[r²SCAN] tetragonal Cu2 Pt1 Rh1 (space group No. 123), neutral v_Cu, 32-atom host supercell: mean radial displacement of the defect's first coordination shell (positive outward) = -0.033 Å, maximum host-atom displacement Δr_max = 0.074 Å
[r2SCAN+rVV10] TaW3Se7Te (space group P3m1), neutral Se vacancy (site 6 of 7), 48-atom cell: mean radial displacement of the defect's first coordination shell (positive outward) = -0.080 Å, maximum host-atom displacement Δr_max = 0.115 Å
[r²SCAN] monoclinic S2 Se1 Te3 Zn6 (space group No. 8), neutral v_Zn (site 6 of 6), 36-atom host supercell: mean radial displacement of the defect's first coordination shell (positive outward) = -0.134 Å, maximum host-atom displacement Δr_max = 0.233 Å
[r²SCAN] TiIrCuAl (space group F-43m), neutral Cu vacancy, 32-atom cell: mean radial displacement of the defect's first coordination shell (positive outward) = -0.067 Å, maximum host-atom displacement Δr_max = 0.115 Å
[r²SCAN] monoclinic As1 B3 N1 P1 (space group No. 8), neutral B_As, 24-atom host supercell: mean radial displacement of the defect's first coordination shell (positive outward) = -0.214 Å, maximum host-atom displacement Δr_max = 0.223 Å
[r²SCAN] orthorhombic Cu2 K3 O4 (space group No. 63), neutral v_K (6-fold site), 36-atom host supercell: mean radial displacement of the defect's first coordination shell (positive outward) = 0.134 Å, maximum host-atom displacement Δr_max = 0.241 Å
[r²SCAN] orthorhombic ordered CaGa₀.₅Al₀.₅ (space group No. 63), neutral v_Al, 32-atom host supercell: mean radial displacement of the defect's first coordination shell (positive outward) = 0.017 Å, maximum host-atom displacement Δr_max = 0.090 Å
[r²SCAN] rhombohedral As1 B4 P2 Sb1 (space group No. 160), neutral v_P (site 2 of 2), 72-atom host supercell: mean radial displacement of the defect's first coordination shell (positive outward) = 0.240 Å, maximum host-atom displacement Δr_max = 0.284 Å